hydroxylated m-HfO2(-111) termination (per nm²: 2.3 terminal OH, 2.3 μ-OH, 2.3 H2O), surface Hf atom (bonded to 6 O, and to F of the adsorbate; 2.7 Å below the adsorbate-free surface's top heavy atom; one of 2 alike) beside reacted hexafluorobutadiene (split into F (on Hf) and C4F5 (on O)), coverage 0.76 per nm²; r²SCAN ΔSCF on r²SCAN+rVV10 geometries (remark: its lab check passed, but had no case like this; its calibration, in a metal, may not carry over; other products may be lower; less sure for a transition metal in a compound); Hf 4f7/2 BE (vs. E_vac of the adsorbate-free surface, one-point calibration to experiment) 20.96 eV
bixbyite-structure Y2O3(111) fluorinated to 3.1 F per nm², ligand transfer F* + HCl → Cl* + HF, which hands Cl to a top Y atom (originally bonded to 3 O and 3 F), 1.94 nm² cell; ωB97M-V//r²SCAN+rVV10 (remark: not checked against measurements; the ligand ends on another atom); energy of reaction between the separated reactants and the separated products -0.44 eV
amorphous In-Ga-Zn-O (In:Ga:Zn = 2:3:1), In atom (bonded to 5 O at 2.05 to 2.24 Å), defect-free, quenched sample 4; r²SCAN with semicore states (remark: such values missed their lab check, which had only other elements; a learned potential made the glass); nuclear quadrupole interaction constant C_Q(¹¹⁵In) 144 MHz
reaction Si3H8* → SiH3SiH2SiH2* + H* on Si-terminated MnP-type RhSi(011) (axes b < a < c) precovered with 4.4 CH2CHCH2 per nm², 1.58 nm² cell; harmonic transition-state theory on RPBE//rev-vdW-DF2 (remark: the layer rearranges into a higher form than its reference, and a lower one may exist; the reactant is unbound in this method, so this means little); log10(kf/s⁻¹) at 200 °C -11.5; log10(kf/s⁻¹) at 300 °C -7.4; log10(kf/s⁻¹) at 400 °C -4.6
Ti5Si3 (space group P63/mcm), N migration by the interstitial mechanism, at the highest saddle for diffusion along [001], N next to 3 Ti; DFT-r2SCAN; shortest N-Ti interatomic distance 1.91 angstrom; N offset from the nearest ideal Ti position 1.86 angstrom; jump length of N 2.56 angstrom
OH-terminated α-cristobalite SiO2(101) with 4.9 OH nm⁻² as single silanols, reaction O-SiH2(NHtBu)* + HCOOH → O-SiH2(O2CH)* + tBuNH2 (co-reactant's ligand exchange; following O-H* + SiH2(NHtBu)2 → O-SiH2(NHtBu)* + tBuNH2; the grafted Si is bonded to one O of the surface), 1.63 nm² cell; r²SCAN+rVV10 (remark: the saddle covers only a later part of the step); ΔZPE‡ relative to the adsorbed pre-reaction complex 0.03 eV; zero-point energy correction to the transition-state energy relative to the separated reactants 0.08 eV
GaAs, complex formed by a Ga-on-As antisite defect and a Li interstitial defect, charge -1, C3v symmetry, local vibrational mode: the 3rd highest of 3, mostly of atoms other than the defect's Li; DFT-r2SCAN (remark: may lie within the host's longitudinal optical band); kinetic energy fraction of the mode localized on a Ga atom near the defect 0.40; fraction of the mode's kinetic energy on a Ga atom 2.43 Å from the defect's Li atom 0.36; mode kinetic energy fraction on the defect Li 0.05; fraction of the mode's kinetic energy on an As atom 2.55 Å from the defect's Li (largest fraction among 3 such atoms) 0.03; KE(As)/KE(mode) for As at 2.55 Å from defect Li (2nd highest ratio of 3 such atoms) 0.03; KE(As)/KE(mode) for As at 2.55 Å from defect Li (3rd highest ratio of 3 such atoms) 0.02
m-ZrO2, Pb incorporated on the Zr sublattice, net spin 1 μB at charge -1 and 0 μB at charge -2; DD-r²SCAN (remark: one charge is never the lowest (negative U)); (-/2-) thermodynamic transition level above the valence band edge 3.27 eV; (-/2-) thermodynamic transition level below the conduction band edge 2.74 eV